Computed values

Q: What does r2SCAN give for SrCa<sub>5</sub> (No. 8)?
A: The cohesive energy is 2.05 eV atom⁻¹, the DOS at E<sub>F</sub> is 0.33 per eV per atom and the band value of the electronic specific heat coefficient is 4.74 mJ/(mol K²).

Task: estimate the r2SCAN + spin-orbit coupling result for MnFeCoGa (No. 47).
Answer: m<sub>L</sub>(Ga) with spins along the a direction -0.002 μB

Task: estimate the r2SCAN with HSE06 band edges result for calcium on top of InAlAs<sub>2</sub>(110) (remark: this method failed a lab check: a barrier's change between two contacts on one III–V crystal; this method failed a lab check: a barrier's change between two nitrides or other such compounds on Si or Ge).
Answer: Schottky barrier Φ<sub>n</sub> 0.13 eV

Task: estimate the HSE06 result for a Hf substitutional on Ga next to the O vacancy in monoclinic gallia (remark: at or just beyond a band edge in HSE06).
Answer: charge-state transition level (+1/0) referenced to the VBM 4.30 eV and charge-state transition level (+1/0) under the CBM -0.11 eV

Q: What does r2SCAN+rVV10 give for AuCl<sub>5</sub> (No. 63)?
A: The gold electric field gradient (V<sub>zz</sub>) is -17.2 ×10²¹ V/m², the η<sub>Q</sub>(Au) is 0.14, the Au quadrupolar coupling constant C<sub>Q</sub> (absolute value) is 227 MHz and the highest zero-field quadrupole resonance frequency of the Au nuclei is 114 MHz.

Task: estimate the r2SCAN result for V<sub>2</sub>AlN (No. 194).
Answer: E<sub>hull</sub> 40 meV/atom

Task: estimate the r2SCAN + spin-orbit coupling result for Nb<sub>2</sub>Mn<sub>3</sub>Ru (No. 194).
Answer: m<sub>L</sub>(Nb) with the spin axis along [−0.02 1 0] -0.003 μB, m<sub>L</sub>(Mn) with the spin axis along [−0.02 1 0] 0.013 μB, m<sub>L</sub>(Ru) with the spin axis along [−0.02 1 0] 0.001 μB, m<sub>L</sub>(Nb) with the spin axis along [1 0.52 0] -0.004 μB, m<sub>L</sub>(Mn) with the spin axis along [1 0.52 0] 0.009 μB and m<sub>L</sub>(Ru) with the spin axis along [1 0.52 0] 0.013 μB

Q: What does r2SCAN with HSE06 band edges give for Cr on Si's site in BaSiF6 (R-3m)?
A: The charge-state transition level (+2/+1) referenced to the VBM is 0.26 eV.

Q: What does r2SCAN + spin-orbit coupling give for p-type transport in KSnAs (No. 186) (remark: The undoped crystal's own electrons and holes change the coefficient by 10 μV/K or more up to 10¹⁸ per cm³ at 900 K, and the second set's often at heavier doping and lower temperature too. Those values hang on the gap, and on giving electrons and holes the same relaxation time. r2SCAN usually makes a gap too narrow. HSE06 gives these bands a gap of 0.87 eV)?
A: The Seebeck coefficient (1e+21 cm⁻³ doping, 600 K) is 43 uV/K.

Q: What does r2SCAN give for GdAu<sub>2</sub>Zn<sub>3</sub> (No. 191)?
A: The Au quadrupolar coupling constant C<sub>Q</sub> (absolute value) is 161 MHz and the highest zero-field quadrupole resonance frequency of the Au nuclei is 80.7 MHz.

Q: What does r2SCAN with HSE06 band edges give for a Cl substitutional on O in BaZn<sub>2</sub>O<sub>3</sub> (No. 71) (Wyckoff 2c, x = 0.5, y = 0.5, z = 0, in the chemical potential limit that most favors the defect) (remark: further charges may be stable)?
A: The defect formation energy at the valence band maximum (q = +1) is 0.05 eV.

Task: estimate the r2SCAN with HSE06 band edges result for a Pd substitutional on Ga in gallium monoarsenide (GaAs) (at the defect's most favorable μ limit).
Answer: defect formation energy at the valence band maximum (q = -1) 2.53 eV, defect formation energy at the valence band maximum (q = -2) 3.60 eV and defect formation energy at the valence band maximum (q = -3) 5.36 eV

Q: What does r2SCAN with HSE06 band edges give for a Cl substitutional on O in ordered Mg<sub>0.2</sub>Zn<sub>0.8</sub>O (No. 156) (1b site at fractional coordinates 1/3, 2/3, 0.82, optimal growth conditions for forming this defect) (remark: further charges may be stable)?
A: The defect formation energy at the valence band maximum (q = 0) is 0.91 eV.

Task: estimate the r2SCAN + spin-orbit coupling result for CsBeCrS<sub>3</sub> (No. 63).
Answer: magnetocrystalline anisotropy coefficient 0.034 MJ/m³ and anisotropy energy E<sub>ani</sub> 0.028 meV per magnetic atom

Task: estimate the r2SCAN+rVV10 result for Ba5ReN5 (C2/m).
Answer: Re–N nearest-neighbor distance 1.82 Å and Ba–N nearest-neighbor distance 2.63 Å

Q: What does PBEsol give for YTiGe (No. 139)?
A: The resistivity ρ<sub>a</sub> at room temperature is 73 μΩ-cm and the ρ (I ∥ c) at room temperature is 83 μΩ-cm.

Q: What does HSE06 give for Ni2PtNpO8 (Cmmm)?
A: The theoretical band gap E<sub>g</sub> is 0.17 eV.

Q: What does r2SCAN give for CaMoN3 (C2/m) (at 600 K)?
A: The cutoff frequency for 50% of the phonon heat transport is 82 cm⁻¹ and the cutoff frequency for 90% of the phonon heat transport is 327 cm⁻¹.

Task: estimate the r2SCAN + spin-orbit coupling result for ZnBeTe2 (P-4m2).
Answer: thermopower S (undoped, a direction, 900 K) -17 uV/K

Task: estimate the r2SCAN result for TaVIrPt (No. 47).
Answer: platinum electric field gradient (V<sub>zz</sub>) -5.44 ×10²¹ V/m² and η<sub>Q</sub>(Pt) 0.77

Q: What does r2SCAN with HSE06 band edges give for the Ga self-interstitial in orthorhombic AGS (at the defect's most favorable μ limit)?
A: The defect formation energy at the valence band maximum (q = +3) is -0.86 eV and the defect formation energy at the valence band maximum (q = +2) is 0.21 eV.

Task: estimate the HSE06 + spin-orbit coupling result for holes in Li3CuO3 (P42/mnm) (remark: The holes are so heavy that they may hop rather than move in bands, which the calculation assumes).
Answer: Seebeck coefficient (1e+18 cm⁻³ doping, 300 K) 799 uV/K, Seebeck coefficient (1e+19 cm⁻³ doping, 300 K) 600 uV/K, Seebeck coefficient (1e+20 cm⁻³ doping, 300 K) 402 uV/K and Seebeck coefficient (1e+21 cm⁻³ doping, 300 K) 207 uV/K

Q: What does r2SCAN+rVV10 give for BaAu<sub>2</sub>SnSe<sub>4</sub> (No. 20)?
A: The Au quadrupolar coupling constant C<sub>Q</sub> (absolute value) is 545 MHz and the highest zero-field quadrupole resonance frequency of the Au nuclei is 274 MHz.

Task: estimate the r2SCAN result for the 197Au Mössbauer spectrum of NiAuZn4 (C2/m).
Answer: gold quadrupole splitting Δ 1.46 mm/s, gold electric field gradient (V<sub>zz</sub>) 12.0 ×10²¹ V/m² and η<sub>Q</sub>(Au) 0.95

Task: estimate the r2SCAN with HSE06 band edges result for rhodium on top of Cd<sub>2</sub>SeTe(110) (remark: this method failed a lab check: a barrier's change between two contacts on one III–V crystal; this method failed a lab check: a barrier's change between two nitrides or other such compounds on Si or Ge).
Answer: Schottky barrier Φ<sub>n</sub> -0.15 eV and Schottky barrier Φ<sub>p</sub> 1.25 eV

Task: estimate the r2SCAN result for Sr<sub>2</sub>PtAu<sub>2</sub> (No. 12).
Answer: platinum electric field gradient (V<sub>zz</sub>) 19.7 ×10²¹ V/m² and η<sub>Q</sub>(Pt) 0.24

Task: estimate the HSE06 result for Fr<sub>2</sub>NaHgF<sub>6</sub> (No. 225).
Answer: largest absolute integrated magnetization in any Hg atomic sphere 0.33 μB and largest absolute integrated magnetization in any F atomic sphere 0.12 μB

Task: estimate the r2SCAN+rVV10 result for the 197Au Mössbauer spectrum of K8Au2O3 (C2/m).
Answer: gold quadrupole splitting Δ 0.25 mm/s, gold electric field gradient (V<sub>zz</sub>) 2.11 ×10²¹ V/m² and η<sub>Q</sub>(Au) 0.89

Q: What does HSE06 give for a Si substitutional on Al next to the O vacancy in theta-aluminium oxide (No. 12) (remark: Si_Al–v_O(+3) is lower with its parts further apart)?
A: The metastable charge-state transition level (+3/+2) referenced to the VBM is 3.18 eV and the metastable charge-state transition level (+3/+2) under the CBM is 3.39 eV.

Task: estimate the r2SCAN result for Nb4VW3 (Pmmm).
Answer: universal anisotropy index A^U 0.56

Experiment gives CdAs2 (I4122) a band gap of 1.0 eV (tetragonal).
Q: What does GW (G0W0 from r2SCAN) give for cadmium diarsenide (CdAs<sub>2</sub>) (No. 98)?
A: The theoretical E<sub>g</sub> (direct) is 1.53 eV, the theoretical electronic band gap E<sub>g</sub> with SOC included is 0.93 eV and the theoretical direct band gap with SOC is 1.52 eV.

Task: estimate the r2SCAN+rVV10 result for the neutral Ga vacancy in ordered In<sub>0.875</sub>Ga<sub>0.125</sub>P (No. 216) (in the gallium-rich limit) (remark: ends as P on Ga's site beside a vacancy of P).
Answer: energy of formation 4.09 eV